formula, symmetry, functional, remark, result
Ba2HfZrO6, No. 225, DFT (PBEsol), -, volume 14.5 Å³/atom
HgZn3S3Se, No. 156, PET-OMat-S+D3(BJ) (machine-learned potential), without LO-TO splitting, highest optical phonon frequency at Γ 337 cm-1